Simulation summary

Crystal; Symmetry; Case; Functional; Result
Pd2Si; P-62m, hexagonal; ruthenium at the silicon position (Ru(Si)), most favorable crystallographically distinct site; RPBE on r2SCAN geometries; Ru magnetic moment 1.11 Bohr magnetons
Ti; P63/mmc, hexagonal; ruthenium diffusion via vacancies, substituting for Ti, as a complex with a vacant Ti site; r²SCAN; "magnetic moment of Ru in the lowest-energy state 0 Bohr magnetons; relaxation volume Ω_rel of the lowest-energy state -12.4 Å3; minimum Ru-Ti distance in the ground state 2.57 Å"